{"formula": "amorphous Si44N62H26 (a model of SiN:H at 20 at.% H concentration)", "case": "one CH4 molecule, most stable site in a single supercell, center 2.09 Å from the nearest unperturbed host atom, shortest guest–host distance d(H–H) = 1.94 Å, static", "xc": "r2SCAN+rVV10", "remark": "the glass is a bond-switching model", "harmonic vibrational frequency of the guest's highest mode with the glass atoms frozen [cm^-1]": 3170, "2nd highest guest harmonic frequency in the frozen-host approximation [cm^-1]": 3150, "3rd highest harmonic frequency of the guest (host atoms fixed) [cm^-1]": 3140, "ω_harm of the guest (4th highest mode, fixed host) [cm^-1]": 3010, "ω_harm of the guest (5th highest mode, fixed host) [cm^-1]": 1550, "ω_harm of the guest (6th highest mode, fixed host) [cm^-1]": 1540}
{"formula": "gas-phase dissociative ionization e⁻ + InHMe2 → InMe2 + H⁺ + 2 e⁻", "xc": "B2GP-PLYP-D3(BJ)//ωB97X-D3(BJ)", "remark": "not checked against measurements", "thermochemical threshold at 0 K [eV]": 16.49}
{"formula": "tetragonal (P42/nmc) Hf0.5Zr0.5O2 with S on 6.25% of the anion sites", "case": "cell and ions relaxed to zero stress, single Hf16Zr16O60S4 SQS cell", "xc": "DFT-PBEsol", "remark": "the same calculation in r2SCAN+rVV10 missed its lab check; the tetragonal cell is distorted, and is tetragonal only on average", "tr(ε^S)/3 (static, relative)": 36.6, "smallest principal component of the clamped static dielectric tensor": 21.6, "median principal value of the static relative permittivity tensor, constant strain": 37.5, "highest principal static k value at fixed strain": 50.8}
{"formula": "Zn-doped wurtzite GaN with 18.8% cation substitution and compensating N vacancies on 6.25% of N sites", "case": "cell and ions relaxed to zero stress, single Ga39Zn9N45 SQS cell", "xc": "r2SCAN+rVV10", "remark": "this method missed its lab check", "high-frequency relative permittivity ε∞ perpendicular to c": 5.92, "extraordinary component of the high-frequency dielectric tensor, E ∥ c": 6.11}
{"formula": "one manganese atom on free-standing monolayer 1H-TaS2 with oxygen in place of one sulfur of the upper face", "case": "binding site reached from above the sheet", "xc": "rev-vdW-DF2", "remark": "the same calculation in r2SCAN+rVV10 missed its lab check", "out-of-plane position relative to the sheet centre plane [angstrom]": 2.16}
{"formula": "gaseous Si(vinyl)F3", "case": "name: trifluoro(vinyl)silane", "xc": "B2GP-PLYP-D3(BJ)//ωB97X-D3(BJ)", "remark": "not checked against measurements", "vertical ionisation energy (VIE) [eV]": 11.34, "adiabatic ionization energy [eV]": 10.62}
{"formula": "bare Co(0001)", "case": "reaction Ru(EtCp)2 → C14H17Ru* + H* (by C-H scission; Ru(EtCp)2 = bis(ethylcyclopentadienyl)ruthenium) at a full inhibitor layer of butanal (bound by butanal → C4H7O* + ½ H2; 6.1 per nm²), 1.47 nm² cell, gas at 10 Pa", "xc": "transition-state theory on r2SCAN+rVV10", "remark": "not checked against measurements; a structure isn't fully relaxed; from a constrained structure, not a true saddle; the inhibitors move aside, over an unknown barrier; with estimated vibrations", "Arrhenius activation energy of the surface reaction starting from the adsorbed state at 250 °C [eV]": 4.22, "log10 of the frequency factor for reaction of the adsorbed molecule in s⁻¹ at 250 °C": 13.1, "log10(k/s⁻¹) from the adsorbed state at 250 °C": -27.5, "log10 of the probability of reaction per gas-surface collision at 250 °C": -41.9}
{"formula": "Al", "sg": "Fm-3m", "case": "cleavage through a sheet of In on Al sites in the (111) plane, 3.63 In per nm² or 1 per 4 primitive cells of the plane, neutral cell, cut between atomic planes 2.30 Å apart", "xc": "DFT-r2SCAN", "unrelaxed cleavage energy at full separation [J m⁻²]": 1.521}
{"formula": "PZO (PbZrO3)", "sg": "#55", "case": "point defect Y_Pb, 4h site, 8 O nearest neighbors, mean bond length 2.73 Å, growth limit giving the lowest formation energy, Δμ(Y) = -6.21 eV and Δμ(Pb) = 0 eV vs. the elemental phases", "xc": "r2SCAN with HSE06 band edges", "remark": "not checked against measurements", "formation energy in the +1 charge state with the Fermi level at the valence band maximum [eV]": -1.47, "formation energy in the -1 charge state with the Fermi level at the valence band maximum [eV]": 5.64, "defect formation energy at mid-gap [eV]": 0.45}
{"formula": "Mo in place of one Al atom 4.7 Å below the Al-terminated θ-CuAl2(001) surface", "xc": "rev-vdW-DF2", "Δz of Mo from the topmost clean-surface atoms (positive outward) [angstrom]": -4.73, "off-center displacement of Mo [angstrom]": 0.33, "Mo–Al NN distance [angstrom]": 2.55, "Mo–Cu NN distance [angstrom]": 2.71, "Bader charge of the molybdenum atom [e]": -0.63, "maximum relaxation distance of any host atom [angstrom]": 0.22}
{"formula": "clean Ru(0001)", "case": "reaction [C2H5O]* + HfCp(NMe2)3 → NMe2* + [C2H5O]Hf(C5H5)(NMe2)2 (HfCp(NMe2)3 = (cyclopentadienyl)tris(dimethylamido)hafnium) at a full inhibitor layer of ethanol (bound by EtOH → C2H5O* + ½ H2; 5.7 per nm²), less one molecule per cell,, A = 1.57 nm², P = 10 Pa", "xc": "transition-state theory on rev-vdW-DF2//r2SCAN+rVV10", "remark": "not checked against measurements; from a constrained structure, not a true saddle; the products lie above the transition state; the separated products may be too high; with estimated vibrations", "lg(r_net / s⁻¹) per site, competing pathways excluded, T = 150 °C": -11.8, "lg(r_net / s⁻¹) per site, competing pathways excluded, T = 250 °C": -10.9, "lg(r_net / s⁻¹) per site, competing pathways excluded, T = 350 °C": -10.2}
{"formula": "wurtzite aluminum nitride", "sg": "#186", "case": "point defect Co_Al, charge state 0, 4 unpaired spins, defect concentration 1e20 cm⁻³, at 300 K in the relaxation time approximation", "xc": "r2SCAN + T-matrix and Boltzmann transport", "remark": "this method missed its lab check; leaves out scattering by the defect's spin or reorientation", "phonon frequency at 50% cumulative lattice thermal conductivity [THz]": 3.3, "phonon mean free path at 50% cumulative thermal conductivity [nm]": 480}